Simulation summary

## cubic perovskite lithium barium hydride
vdW-DF-cx results
atomic volume: 12.7 Å³ per atom

## C$_4$CaZr (No. 10), P-1 order with 67% unlike pairs
PBEsol results
average DOS within approximately ±0.4 eV of the Fermi level: 0.257 states/eV per atom
energy difference ΔE with respect to the C2/m ordered configuration: 92.98 meV atom⁻¹

## FeMgO$_3$ (No. 148)
PBE results
E$_{form}$: -1.81 eV per atom

## Al$_3$As$_4$Ga (No. 38), +2.4% biaxial strain in the (100) plane
PBE results
atomic volume: 24.6 Å³ per atom

## gamma-yttrium disilicate, -1.5% biaxial strain in the (001) plane
HSE06@PBE results
theoretical bandgap: 6.85 eV

## CoCuF$_6$Fe (No. 150)
PBE+U results
atomic volume: 12.2 Å³ per atom

## CdS$_2$Zn (No. 160)
PBE results
stiffness matrix element C33: 110.8 GPa
stiffness matrix element C44: 19.76 GPa
ν$_H$: 0.331
polycrystalline longitudinal sound velocity: 4.548 km/s
transverse sound velocity v$_t$ of the polycrystalline aggregate: 2.285 km/s
θ$_D$^el: 267.5 K

## C$_3$Si$_3$Sn$_2$ (No. 156), at 2 GPa
PBE+SOC results
average DOS within approximately ±0.2 eV of the Fermi level: 0.084 states/eV per atom